Calculated properties

We ran r2SCAN molecular dynamics on the recoil ejection of HfBr from the surface of Br-modified a-HfO$_2$ (O → 2 Br, 0.8 per nm²), initially bare (single trajectory, E$_{recoil}$ = 20.77 eV, HfBr with its bridging ligands kicked collectively along the outward normal, 5 Hf–O + 1 Br–Hf bonds to the surface, Hf depth 1.65 Å below the top atom, cell area 1.19 nm², 0 K, leaving fragment = kicked atoms + ligands still attached − any lost) (remark: a learned potential made the glass) and found that its greatest force pulling the departing fragment back is 6.30 eV/Å and its rise of the departing fragment at the greatest force is 2.77 Å. We ran r2SCAN molecular dynamics on the recoil ejection of GaBr from the surface of reconstructed OH-terminated amorphous InGaZnO$_4$ surface after OH-to-Br exchange at 5.2 nm⁻² (kick along the outward normal to the group GaBr as a whole with ligands that it shared with its neighbours, which has 4 Ga-O and 1 Br-In bonds to the surface and whose Ga lies 2.33 Å below the highest atom, 1.16 nm² cell at 0 K, one trajectory after a recoil of 16.91 eV, the departing fragment being the kicked atoms with any ligands that hung on them, less any that have broken away) (remark: a learned potential made the glass) and found that its greatest force pulling the departing fragment back is 5.96 eV/Å and its rise of the departing fragment at the greatest force is 0.60 Å. When the recoil ejection of AlH from the surface of pristine Al(111) after an uptake of 4.8 H atoms nm⁻² (kick along the outward normal to the group AlH as a whole, which has 3 Al-Al and 2 Al-H bonds to the surface and whose Al lies 1.49 Å below the highest atom, 0.83 nm² cell at 0 K, one trajectory after a recoil of 1.689 eV, the departing fragment being the kicked atoms with any ligands that hung on them, less any that have broken away) is calculated with r2SCAN molecular dynamics, the greatest force pulling the departing fragment back is 1.69 eV/Å and the rise of the departing fragment at the greatest force is 0.73 Å.